rev-vdW-DF2 gives the reaction SiH2CH2CHCH2* → CH2CHCH2* + SiH2* on Ni/Si-terminated NiSi(111) a C-Si bond length in the transition state (breaking bond) of 2.21 angstrom, a ν‡ (magnitude of the imaginary frequency, fixed slab) of 117 1/cm, a q$_{ads}$(TS), net Bader charge of -1.28 e and a ZPE(TS) − ZPE(reactant state) of -0.05 eV.
rev-vdW-DF2 gives the reaction SiCH3* → CH3* + Si* on Co/Si-terminated CoSi(100) precovered with 7.7 O per nm² (1.17 nm² cell) (remark: the layer has a lower arrangement that the search missed; the surface itself rearranges; counts from the reactant's rearranged layer) a C-Si bond length in the transition state (breaking bond) of 2.25 angstrom, a ν‡ (magnitude of the imaginary frequency, fixed slab) of 252 1/cm, a q$_{ads}$(TS), net Bader charge of 0.17 e and a ZPE(TS) − ZPE(reactant state) of -0.05 eV.
rev-vdW-DF2 predicts that the reaction cyclo[C(CH2CH3)(SiI2)CHCHCHCH]* → (EtCp)* + SiI2* on Si-terminated NiSi2(111) (remark: a reactant or product has no intact minimum) has a C-Si bond length in the transition state (breaking bond) of 2.37 angstrom, a ν‡ (magnitude of the imaginary frequency, fixed slab) of 178 1/cm, a q$_{ads}$(TS), net Bader charge of -0.53 e and a ZPE(TS) − ZPE(reactant state) of -0.06 eV.
rev-vdW-DF2 gives the dissociation step *SiCl$_{2}$CH$_{3}$ → *CH$_{3}$ + *SiCl$_{2}$ on the (111) facet of Ir a C-Si bond length in the transition state (breaking bond) of 2.08 angstrom, a ν‡ (magnitude of the imaginary frequency, fixed slab) of 106 1/cm, a q$_{ads}$(TS), net Bader charge of 0.51 e and a ZPE(TS) − ZPE(reactant state) of -0.03 eV.
rev-vdW-DF2 gives the reaction SiC* → C* + Si* on Al-terminated γ-TiAl(110) a C-Si bond length in the transition state (breaking bond) of 2.95 angstrom, a ν‡ (magnitude of the imaginary frequency, fixed slab) of 81 1/cm, a q$_{ads}$(TS), net Bader charge of -3.42 e and a ZPE(TS) − ZPE(reactant state) of -0.02 eV.
rev-vdW-DF2 predicts that the reaction SiCl$_{2}$CH$_{3}$* → CH$_{3}$* + SiCl$_{2}$* on Ru/Si-terminated CsCl-type RuSi(110) has a C-Si bond length in the transition state (breaking bond) of 2.40 angstrom, a ν‡ (magnitude of the imaginary frequency, fixed slab) of 109 1/cm, a q$_{ads}$(TS), net Bader charge of 0.00 e and a ZPE(TS) − ZPE(reactant state) of -0.02 eV.
rev-vdW-DF2 predicts that SiClCH3(a) → CH3(a) + SiCl(a) on the nickel (111) surface has a C-Si bond length in the transition state (breaking bond) of 2.38 angstrom, a ν‡ (magnitude of the imaginary frequency, fixed slab) of 176 1/cm, a q$_{ads}$(TS), net Bader charge of 0.39 e and a ZPE(TS) − ZPE(reactant state) of -0.03 eV.
rev-vdW-DF2 predicts that the surface reaction cyclo[C(CH$_{2}$CH$_{3}$)(SiH$_{3}$)CHCHCHCH](ads) → EtCp(ads) + SiH$_{3}$(ads) on Si-terminated IrSi(011) (b < a < c setting) (remark: a much lower path may exist; it probably has a faster way to split; further bonds break past the saddle) has a C-Si bond length in the transition state (breaking bond) of 1.95 angstrom, a ν‡ (magnitude of the imaginary frequency, fixed slab) of 132 1/cm, a q$_{ads}$(TS), net Bader charge of -0.06 e and a ZPE(TS) − ZPE(reactant state) of -0.01 eV.